{"compound": "ordered Hf0.5Zr0.5SnS4", "space_group": "P2/m", "system": "+2.25% shear deformation between [100] and [010]", "method": "SCAN+rVV10", "strain-induced change in total energy [meV per atom]": 1.661, "τ [GPa]": 1.013}
{"compound": "In4NP2As", "space_group": "Pm", "system": "-3% biaxial strain parallel to (100), zero out-of-plane strain", "method": "DFT (r2SCAN)", "strain-induced change in total energy [meV per atom]": 25.84, "direction-averaged in-plane stress σip (positive for tension) [GPa]": -6.129}
{"compound": "ordered In2.5Ga0.5AlNP3", "space_group": "Cm", "system": "under uniaxial strain of +2% in the [001] direction", "method": "DFT (PBEsol)", "strain-induced change in total energy [meV per atom]": 2.675, "uniaxial tensile stress (negative in compression) [GPa]": 2.115}
{"compound": "tungsten", "space_group": "Fd-3m", "system": "+1.5% (001) biaxial strain", "method": "PET-OMat-S (machine-learned potential)", "strain-induced change in total energy [meV per atom]": 5.675, "direction-averaged in-plane stress σip (positive for tension) [GPa]": 3.586}
{"compound": "V10SrO15", "space_group": "Cmce", "system": "under uniaxial strain of +2% in the [010] direction", "method": "MACE-MPA-0 (machine-learned potential)", "strain-induced change in total energy [meV per atom]": 2.101, "uniaxial tensile stress (negative in compression) [GPa]": 3.013}
{"compound": "Al3Ti4", "space_group": "P6/mmm", "system": "under uniaxial strain of -1% in the [11-20] direction", "method": "EAM (force field)", "strain-induced change in total energy [meV per atom]": 0.734, "uniaxial tensile stress (negative in compression) [GPa]": -1.402}
{"compound": "A15 IrTi3", "system": "under uniaxial strain of +0.75% in the [110] direction", "method": "MACE-MPA-0 (machine-learned potential)", "strain-induced change in total energy [meV per atom]": 0.259, "uniaxial tensile stress (negative in compression) [GPa]": 0.714}
{"compound": "Zn3STe2", "space_group": "C222", "system": "-1.5% (001) biaxial strain", "method": "MACE-MPA-0 (machine-learned potential)", "strain-induced change in total energy [meV per atom]": 2.408, "direction-averaged in-plane stress σip (positive for tension) [GPa]": -1.104}
{"compound": "WSe2", "space_group": "P-6m2", "system": "-1.5% biaxial strain in the (0001) plane", "method": "rev-vdW-DF2", "strain-induced change in total energy [meV per atom]": 6.881, "direction-averaged in-plane stress σip (positive for tension) [GPa]": -3.467}
{"compound": "In6IrO12", "space_group": "R-3", "system": "[0001] axis strained by +1%, remaining dimensions unchanged", "method": "N12", "strain-induced change in total energy [meV per atom]": 0.724, "uniaxial tensile stress (negative in compression) [GPa]": 2.488}
{"compound": "carbon", "space_group": "C2/m", "system": "under uniaxial strain of -0.5% in the [100] direction", "method": "MACE-MPA-0 (machine-learned potential)", "strain-induced change in total energy [meV per atom]": 0.557, "uniaxial tensile stress (negative in compression) [GPa]": -5.831}
{"compound": "L12 Co3Al", "system": "-1.5% (001) biaxial strain", "method": "EAM (force field)", "strain-induced change in total energy [meV per atom]": 5.280, "direction-averaged in-plane stress σip (positive for tension) [GPa]": -6.191}